According to DFT-r2SCAN, H_i in GaN (M_tot = 1 μ_B at q = 0, M_tot = 0 μ_B at q = -1) (remark: one charge is never the lowest (negative U); from an extrapolated curve; such barriers missed their lab check, and real ones can be far lower) has a classical hole capture barrier at charge -1 from the configuration coordinate diagram of 0.28 eV.